Simulation summary

When IrPt$_2$B$_2$ (C2/m) is calculated with GGA-PBEsol, the density of states within about 0.2 eV of the Fermi energy is 0.318 states/eV per atom.

We ran GGA-PBEsol on Ag substituting for Ir in fcc Ir (Fm-3m) (3.7% Ag) and found that its density of states within about 0.4 eV of the Fermi energy is 0.978 states/eV per atom.

When the (100) surface of Zr2Ge (P4/nmm) (9.8 Å film) is calculated with DFT-LDA (remark: doubtful: it includes the strain energy of another functional's geometry), the γ$_{surf}$ is 2.10 J m⁻².

When a (11-20)-oriented Y$_3$AsS$_2$ surface (P-3m1) (film 9.8 angstroms in thickness) is calculated with PET-MAD-S 1.6 (machine-learned potential), the γ$_{surf}$ is 1.25 J m⁻².

We ran PBE0 on a Ge substitutional on Sn (Ge$_{\mathrm{Sn}}$) in SnSb$_4$Se$_7$ (P-3m1) (on 1 of 4 sublattice sites) (remark: doubtful) and found that its calculated maximum bandgap in the neighbourhood of the Fermi energy is 0.894 eV and its calculated electronic gap between occupied and empty levels is 0.894 eV.

When a S substitutional on As (S$_{\mathrm{As}}$) (site 1 of 4) in CdIn$_4$As$_4$Se (R3m) (on 1 of 16 sublattice sites) is calculated with HSE (remark: doubtful: it includes the strain energy of another functional's geometry), the substitution energy is 0.10 eV.

We ran DFT-LDA on GeScBiTe$_4$ (I-4m2) and found that its formation energy per atom is -0.41 eV per atom.

We ran optPBE-vdW on Ba$_3$Sn$_5$ (Cmcm) and found that its calculated electronic gap between occupied and empty levels is 0.000 eV.